amorphous In-Ga-Zn oxide (In:Ga:Zn = 1:4:1), Ga atom (bonded to 4 O; 2.84 Å from the defect) at interstitial H (charge -1; as H on metal; nearest metals Ga at 1.6 Å, Zn at 1.8 Å, Ga at 2.8 Å, Ga at 2.9 Å and Ga at 3.0 Å) by r2SCAN (remark: not checked against measurements; a learned potential made the glass; usually not the lowest form at this charge; without the cell's charged background, about 0.2 eV higher per unit of positive charge; with the core hole its sign may differ) → Ga 1s XPS binding energy shift (initial-state approximation) referenced to the mean of all Ga sites in the defect-free film 0.03 eV, change in the atom's initial-state Ga 1s binding energy on introducing the defect -0.03 eV
glassy Ga<sub>2</sub>O<sub>3</sub>, Ga atom (bonded to 5 O; 3.23 Å from the defect) at interstitial H (charge +1; as a hydroxyl; nearest metals Ga at 2.4 Å, Ga at 2.5 Å, Ga at 3.0 Å, Ga at 3.1 Å and Ga at 3.2 Å) by r2SCAN (remark: not checked against measurements; a learned potential made the glass; without the cell's charged background, about 0.2 eV higher per unit of positive charge; with the core hole its sign may differ) → Ga 1s XPS binding energy shift (initial-state approximation) referenced to the mean of all Ga sites in the defect-free film 0.40 eV, change in the atom's initial-state Ga 1s binding energy on introducing the defect 0.03 eV